First-principles data

Cs3Tl3PbBr8 (R-3m) / r2SCAN+rVV10 / Cs 5p orbital occupancy per atom: 6.0 / DOS-weighted average of E − E_VBM over occupied Cs 5p states: -7.08 eV / Tl 6s orbital occupancy per atom: 2.0 / DOS-weighted average of E − E_VBM over occupied Tl 6s states: -3.21 eV / Tl 6p orbital occupancy per atom: 0.8 / Pb 6s orbital occupancy per atom: 2.0
CsYVBr6 (P312) / r2SCAN+U+rVV10 / Cs 5p orbital occupancy per atom: 6.0 / DOS-weighted average of E − E_VBM over occupied Cs 5p states: -8.01 eV / Y 4d orbital occupancy per atom: 1.7 / V 3d orbital occupancy per atom: 3.6 / DOS-weighted average of E − E_VBM over occupied V 3d states: -0.73 eV / Br 4p orbital occupancy per atom: 5.5
Sr2BeGe2O7 (P-421m) / r2SCAN meta-GGA / Ge 4s orbital occupancy per atom: 0.6 / DOS-weighted average of E − E_VBM over occupied Ge 4s states: -6.54 eV / Ge 4p orbital occupancy per atom: 1.0 / DOS-weighted average of E − E_VBM over occupied Ge 4p states: -3.54 eV / O 2p orbital occupancy per atom: 5.1 / DOS-weighted average of E − E_VBM over occupied O 2p states: -1.86 eV
LiGa(NH2)4 (P21) / r2SCAN+rVV10 / H 1s orbital occupancy per atom: 0.4 / DOS-weighted average of E − E_VBM over occupied H 1s states: -5.65 eV
GdMg2MnH8 (P-3m1) / r2SCAN meta-GGA / Gd 5d orbital occupancy per atom: 1.9 / DOS-weighted average of E − E_VBM over occupied Gd 5d states: -3.88 eV / Gd 4f orbital occupancy per atom: 7.1 / DOS-weighted average of E − E_VBM over occupied Gd 4f states: -5.46 eV / Mn 3d orbital occupancy per atom: 6.5 / DOS-weighted average of E − E_VBM over occupied Mn 3d states: -1.08 eV
VNi4Pt (P21/m) / r2SCAN meta-GGA / V 3d orbital occupancy per atom: 3.9 / occupied V 3d band center relative to the Fermi level: -2.50 eV / Ni 3d orbital occupancy per atom: 8.8 / occupied Ni 3d band center relative to the Fermi level: -2.04 eV / Pt 5d orbital occupancy per atom: 9.0 / occupied Pt 5d band center relative to the Fermi level: -4.22 eV
Ba3Sc2PuO9 (P-3m1) / r2SCAN+U / Ba 5p orbital occupancy per atom: 5.9 / DOS-weighted average of E − E_VBM over occupied Ba 5p states: -11.29 eV / Sc 3d orbital occupancy per atom: 1.3 / DOS-weighted average of E − E_VBM over occupied Sc 3d states: -2.66 eV / Pu 6d orbital occupancy per atom: 1.7 / DOS-weighted average of E − E_VBM over occupied Pu 6d states: -3.77 eV
CaZrNbIr2 (I-4m2) / r2SCAN meta-GGA / Zr 4d orbital occupancy per atom: 3.1 / occupied Zr 4d band center relative to the Fermi level: -2.54 eV / Nb 4d orbital occupancy per atom: 4.3 / occupied Nb 4d band center relative to the Fermi level: -2.36 eV / Ir 5d orbital occupancy per atom: 8.0 / occupied Ir 5d band center relative to the Fermi level: -3.20 eV
Sc6Sb5Se (C2/m) / r2SCAN meta-GGA / Se 4p orbital occupancy per atom: 4.8 / occupied Se 4p band center relative to the Fermi level: -4.59 eV
AgCuSe (C2/m) / r2SCAN meta-GGA / Ag 4d orbital occupancy per atom: 9.9 / occupied Ag 4d band center relative to the Fermi level: -4.12 eV / Cu 3d orbital occupancy per atom: 9.7 / occupied Cu 3d band center relative to the Fermi level: -2.52 eV / Se 4p orbital occupancy per atom: 4.8 / occupied Se 4p band center relative to the Fermi level: -3.30 eV
LiTl2USe4 (P2/m) / r2SCAN+rVV10 / Tl 6s orbital occupancy per atom: 1.9 / DOS-weighted average of E − E_VBM over occupied Tl 6s states: -4.40 eV / Tl 6p orbital occupancy per atom: 1.0 / U 6d orbital occupancy per atom: 2.6 / U 5f orbital occupancy per atom: 2.8 / DOS-weighted average of E − E_VBM over occupied U 5f states: -0.90 eV
Ba2InSn2 (C2/m) / r2SCAN meta-GGA / Sn 5s orbital occupancy per atom: 1.6 / occupied Sn 5s band center relative to the Fermi level: -7.05 eV / Sn 5p orbital occupancy per atom: 3.4 / occupied Sn 5p band center relative to the Fermi level: -1.90 eV